Computed values

Task: estimate the ωB97X-D3(BJ) result for gaseous Si2HCl5⁺ (doublet, cation of: pentachlorodisilane).
Answer: ZPE 0.508 eV, min. harmonic vib. freq. 31 cm-1 and maximum harmonic wavenumber ν̃_max 2302 cm-1

Task: estimate the ωB97X-D3(BJ) result for gaseous SiF(NH2) (name: amidofluorosilicon).
Answer: ZPE 0.783 eV, min. harmonic vib. freq. 316 cm-1 and maximum harmonic wavenumber ν̃_max 3693 cm-1